{"compound": "GeSe₂", "space_group": "I4̄2d", "system": "neutral Ge monovacancy, supercell size: 30 atoms", "method": "r2SCANh", "computed widest gap near the Fermi level [eV]": 2.591, "computed gap between filled and empty levels [eV]": 2.591, "measured": "undoped GeSe2 (amorphous): optical gap = 2.2 eV (optical absorption)"}
{"compound": "(100)-oriented LaPdGeN surface", "space_group": "P4/nmm", "system": "7.9 Å thick film", "method": "vdW-DF-cx", "density of states within about 0.2 eV of the Fermi level [states/eV per atom]": 0.469}
{"compound": "Ti₃Ta₂NbRu₆", "space_group": "Fmm2", "method": "r2SCAN+D3(BJ)", "density of states within about 0.4 eV of the Fermi level [states/eV per atom]": 1.012}
{"compound": "(100)-oriented Zr₂Co₂Al surface", "space_group": "Immm", "system": "4.0 Å thick film", "method": "SevenNet-l3i5 (machine-learned potential)", "surface energy [J/m²]": 1.8}
{"compound": "(100)-oriented BaAg₂Al₂ surface", "space_group": "I4/mmm", "system": "6.7 Å thick film", "method": "r2SCAN", "mean distance to the nearest neighbour [Å]": 2.770, "distance between the film's outermost nuclei [Å]": 4.673, "shortest distance between two atoms [Å]": 2.530}
{"compound": "ScAl₅N₆", "space_group": "P4̄m2", "system": "neutral N monovacancy (site 2 of 3), 48-atom cell, chemical potentials of the pure elements", "method": "rSCAN", "remark": "doubtful: it includes the strain energy of another functional's geometry", "defect formation energy [eV]": 6.1}
{"compound": "Sr₄Pd₅Zn₃", "space_group": "P6̄m2", "method": "r2SCAN", "density of states within about 0.4 eV of the Fermi level [states/eV per atom]": 0.364}
{"compound": "skutterudite RhP₃", "system": "neutral Ar interstitial, supercell size: 32 atoms", "method": "r2SCAN+SOC", "density of states within about 0.4 eV of the Fermi level [states/eV per atom]": 0.118}